compound & symmetry & case & theory & remark & result \\
\hline
4H-SiC & - & substitutional Re impurity at the Si site (Re$_{\mathrm{Si}}$), 4H polytype, charge 0, spin 1/2, on the hexagonal site of Si, about Cs symmetry, nucleus: Re with 4 C at 2.00 to 2.01 Å, part of the defect and with the most spin & r²SCAN on HSE06 geometries & a mean over unlike nuclei or directions & ∫(ρ↑ − ρ↓) dV over the atom's Voronoi cell 0.714 electrons \\
HfO$_2$ (hafnium oxide) & Pca2$_1$, #29 & complex of a substitutional C impurity at the O site and a substitutional F impurity at the O site (C$_{\mathrm{O}}$–F$_{\mathrm{O}}$), charge +2, spin 1/2, on the O site with 3 Hf at a mean 2.10 Å and the O site with 3 Hf at a mean 2.10 Å, about C1 symmetry, nucleus: Hf with 7 O at 2.04 to 2.21 Å and 1 C at 2.85 Å, 2.85 Å from the atom with the most spin & DFT-HSE06 & the electron may be partly the host's own & ∫(ρ↑ − ρ↓) dV over the atom's Voronoi cell 0.009 electrons; N$_d$↑ − N$_d$↓ in the atom's PAW sphere 0.007 electrons \\
HfSiO4 & I41/amd & N on O's site next to Y on Hf's site, charge 0, spin 1, about Cs symmetry, nucleus: Si with 3 O at 1.58 to 1.60 Å and 1 N at 1.77 Å, 1.77 Å from the atom with the most spin & DD-PBE0 on HSE06 geometries & - & ∫(ρ↑ − ρ↓) dV over the atom's Voronoi cell 0.001 electrons \\
rutile (TiO$_2$) & - & substitutional Os impurity at the Ti site (Os$_{\mathrm{Ti}}$), charge 0, spin 1, about D2h symmetry, nucleus: Ti with 6 O at 1.91 to 2.00 Å, 3.59 Å from the atom with the most spin, mean of 4 alike & r²SCAN on HSE06 geometries & - & ∫(ρ↑ − ρ↓) dV over the atom's Voronoi cell 0.023 electrons \\
diamond cubic Si & Fd$\bar{3}$m, #227 & complex of substitutional In and interstitial Co (In$_{\mathrm{Si}}$–Co$_{\mathrm{i}}$), charge 0, spin 1, about C3v symmetry, nucleus: Si with 4 Si at 2.33 to 2.39 Å and 1 Co at 2.46 Å, 2.46 Å from the atom with the most spin, mean of 3 alike & DFT-HSE06 & - & ∫(ρ↑ − ρ↓) dV over the atom's Voronoi cell 0.019 electrons; N$_s$↑ − N$_s$↓ in the atom's PAW sphere 0.002 electrons; local p-channel spin population (PAW-sphere projection) 0.015 electrons; N$_d$↑ − N$_d$↓ in the atom's PAW sphere -0.003 electrons \\
rutile SnO2 & P42/mnm & N on O's site next to Zn on Sn's site, charge 0, spin 1/2, about C1 symmetry, nucleus: Sn with 6 O at 2.02 to 2.27 Å, 3.12 Å from the atom with the most spin & DD-PBE0 on HSE06 geometries & - & ∫(ρ↑ − ρ↓) dV over the atom's Voronoi cell 0.011 electrons \\
hexagonal La$_2$O$_3$ & P$\bar{3}$m1, #164 & substitutional Cr impurity at the La site (Cr$_{\mathrm{La}}$), charge 0, spin 3/2, about Cs symmetry, nucleus: La with 7 O at 2.34 to 2.74 Å, 3.38 Å from the atom with the most spin, mean of 3 alike & PBEsol on HSE06 geometries & - & ∫(ρ↑ − ρ↓) dV over the atom's Voronoi cell 0.008 electrons \\
zinc-blende GaAs & F-43m & Ir on Ga's site, charge 0, spin 1, about Cs symmetry, nucleus: Ir with 4 As at 2.38 to 2.41 Å, part of the defect and with the most spin & PBEsol on HSE06 geometries & the ground state is unsure & ∫(ρ↑ − ρ↓) dV over the atom's Voronoi cell 0.735 electrons \\
β-Ga$_2$O$_3$ & C2/m, #12 & complex of a substitutional Mg impurity at the Ga site and a substitutional Sn impurity at the Ga site (Mg$_{\mathrm{Ga}}$–Sn$_{\mathrm{Ga}}$), charge +1, spin 1/2, on the Ga site with 6 O at a mean 2.00 Å and the Ga site with 6 O at a mean 2.00 Å, about C1 symmetry, nucleus: Sn with 6 O at 1.99 to 2.11 Å, part of the defect, 4.82 Å from the atom with the most spin & PBEsol on HSE06 geometries & - & ∫(ρ↑ − ρ↓) dV over the atom's Voronoi cell 0.000 electrons \\
beta-Si$_3$N$_4$ & P6$_3$/m, #176 & complex of a substitutional Hf impurity at the Si site and a substitutional O impurity at the N site (Hf$_{\mathrm{Si}}$–O$_{\mathrm{N}}$), charge 0, spin 1/2, on the N site with 3 Si at a mean 1.73 Å, about Cs symmetry, nucleus: Si with 4 N at 1.66 to 1.76 Å, 3.05 Å from the atom with the most spin, mean of 2 alike & DFT-HSE06 & this charge is never the stable one & ∫(ρ↑ − ρ↓) dV over the atom's Voronoi cell 0.014 electrons; N$_s$↑ − N$_s$↓ in the atom's PAW sphere 0.006 electrons; local p-channel spin population (PAW-sphere projection) 0.008 electrons; N$_d$↑ − N$_d$↓ in the atom's PAW sphere 0.001 electrons \\
zircon-type ZrSiO$_4$ & - & complex of an O vacancy and interstitial H (V$_{\mathrm{O}}$–H$_{\mathrm{i}}$), charge 0, spin 1/2, about Cs symmetry, nucleus: Zr with 7 O at 2.14 to 2.29 Å, with the most spin & r²SCAN on HSE06 geometries & this charge is never the stable one & ∫(ρ↑ − ρ↓) dV over the atom's Voronoi cell 0.432 electrons \\
α-Al2O3 & R-3c & La on Al's site next to interstitial Cu, charge +3, spin 1, about C1 symmetry, nucleus: La with 9 O at 2.12 to 2.89 Å, part of the defect, 4.09 Å from the atom with the most spin & PBEsol on HSE06 geometries & - & ∫(ρ↑ − ρ↓) dV over the atom's Voronoi cell 0.006 electrons \\
m-ZrO$_2$ & - & complex of a substitutional Sr impurity at the Zr site and an O vacancy (Sr$_{\mathrm{Zr}}$–V$_{\mathrm{O}}$), charge -1, spin 1/2, on the O site with 3 Zr at a mean 2.09 Å, about C1 symmetry, nucleus: Zr with 6 O at 2.07 to 2.18 Å, with the most spin & DFT-HSE06 & - & ∫(ρ↑ − ρ↓) dV over the atom's Voronoi cell 0.294 electrons; N$_s$↑ − N$_s$↓ in the atom's PAW sphere 0.028 electrons; local p-channel spin population (PAW-sphere projection) 0.008 electrons; N$_d$↑ − N$_d$↓ in the atom's PAW sphere 0.110 electrons; N$_f$↑ − N$_f$↓ in the atom's PAW sphere 0.001 electrons \\
C-type Y$_2$O$_3$ & - & complex of a substitutional N impurity at the O site and interstitial H (N$_{\mathrm{O}}$–H$_{\mathrm{i}}$), charge -1, spin 1/2, about C1 symmetry, nucleus: Y with 6 O at 2.24 to 2.39 Å, 3.78 Å from the atom with the most spin & DD-PBE0 on HSE06 geometries & this charge is never the stable one & ∫(ρ↑ − ρ↓) dV over the atom's Voronoi cell 0.142 electrons \\
zinc blende Si$_{0.5}$Ge$_{0.5}$ & F$\bar{4}$3m, #216 & substitutional Mn impurity at the Si site (Mn$_{\mathrm{Si}}$), an ordered alloy, charge +1, spin 1, about Td symmetry, nucleus: Si with 4 Ge at 2.40 Å, 7.86 Å from the atom with the most spin, mean of 12 alike & PBEsol on HSE06 geometries & may be spin-contaminated & ∫(ρ↑ − ρ↓) dV over the atom's Voronoi cell -0.009 electrons \\
ordered Hf$_{0.5}$Zr$_{0.5}$O$_2$ & Pc, #7 & complex of a substitutional W impurity at the Hf site and interstitial H (W$_{\mathrm{Hf}}$–H$_{\mathrm{i}}$), polar orthorhombic phase, Hf and Zr in alternate (001) planes, charge 0, spin 1/2, about C1 symmetry, nucleus: Hf with 7 O at 2.04 to 2.28 Å, 3.82 Å from the atom with the most spin & PBEsol on HSE06 geometries & - & ∫(ρ↑ − ρ↓) dV over the atom's Voronoi cell 0.005 electrons \\